## Al2Co2Ni (space group P3m1, trigonal)
MACE-MPA-0 (machine-learned potential) results
lowest optical phonon at the zone centre (negative if imaginary): 124.6 cm⁻¹

## Ge2ZrTiO6 (space group Fm-3m)
PBEsol results
lowest optical phonon at the zone centre (negative if imaginary): -258.6 cm⁻¹
mean electronic relative permittivity: 9.100
long-wavelength refractive index (mean over directions): 3.017
birefringence (extraordinary less ordinary index): 0.000

## Cu2AgAl (space group P2/m, monoclinic)
SevenNet-l3i5 (machine-learned potential) results
lowest optical phonon at the zone centre (negative if imaginary): 59.66 cm⁻¹

## HfGeO4 (hafnium germanate) (space group Pmn21, orthorhombic)
MACE-MPA-0 (machine-learned potential) results
lowest optical phonon at the zone centre (negative if imaginary): 56.88 cm⁻¹

## AgF (space group Pm-3m), -1% biaxial strain in the (001) plane
PBEsol results
lowest optical phonon at the zone centre (negative if imaginary): 156.2 cm⁻¹

## ReW2NbS8 (space group Pmm2, orthorhombic)
GFN1-xTB (tight binding) results
remark: doubtful: it relaxed to a cell whose proportions differ from the given one's by over 8%
lowest optical phonon at the zone centre (negative if imaginary): 10.90 cm⁻¹

## ordered Hf0.5Zr0.5N (space group P4/mmm, tetragonal)
PBE results
lowest optical phonon at the zone centre (negative if imaginary): 166.5 cm⁻¹

## ordered Na0.5Li0.5NiO2 (space group P2/m, monoclinic)
MACE-MPA-0 (machine-learned potential) results
lowest optical phonon at the zone centre (negative if imaginary): 165.6 cm⁻¹